| Formula | Space group | Case | Functional | Remark | Result |
|---|---|---|---|---|---|
| Y5PtAu4 | P4/mmm | (101) surface, 10.4 Å film | r2SCAN meta-GGA | - | surface energy σ 1.31 J m-2 |
| monoclinic Fe₂Pt₂PdNi₂ | No. 12 | (100) surface, 8.1-Å-thick slab | r2SCAN meta-GGA | - | work function Φ 4.53 eV |
| zinc-blende aluminium nitride | - | point defect Ru_Al, dopant: Ru, 12.5% | PBEsol+DMFT | - | max. long-lived d moment (PM state) 0.544 μB; largest instantaneous d-electron local moment 1.456 μB |
| monoclinic Mg₂CdSc₆In₃ | No. 12 | - | r²SCAN+D3(BJ)-ATM | doubtful: the cell and its end members may not have kept one structure | mixing energy relative to MgSc₂In and CdSc₂In in the P4/mmm structure 5.509 meV/atom |
| Li2SrSe2 | P-3m1 | - | DFT (PBEsol) | - | bulk modulus 39 GPa |
| trigonal Y₃AsS₂ | No. 164 | (11-20) surface, 3.9-Å-thick slab | r2SCAN meta-GGA | doubtful | electronic DOS in a window of about ±0.2 eV centered on the Fermi energy 0.681 states/eV per atom |
| Zr2VMnGe2 | P-4m2 | Fe substituting for Mn, 1 in 4 | r2SCAN meta-GGA | doubtful | ΔE_sub 0.55 eV |
| monoclinic Pt₅Sn | No. 12 | point defect Bᵢ×, supercell of 36 atoms, under platinum-rich conditions | DFT (PBEsol) | - | defect formation energy -0.15 eV |